Simulation summary

## bond scission of adsorbed CH3O that gives HCHO* and H* on molybdenum (321)
harmonic transition-state theory on optB88-vdW//rev-vdW-DF2 results
remark: the same calculation in rev-vdW-DF2 missed its lab check on barriers
log10 kf(200 °C) in s⁻¹: 5.4
log10 kf(300 °C) in s⁻¹: 6.6
log10 kf(400 °C) in s⁻¹: 7.5
300 °C reverse rate constant per site at unit coverages, log10(k/s⁻¹): 5.8

## gaseous NH2I
PBE0-D3(BJ) results
N-H bond length (central atom to ligand): 1.016 angstrom
N-I bond length (central atom to ligand): 2.058 angstrom
q_IAO of the central N: -0.82 e
QTAIM charge on the central N: -1.01 e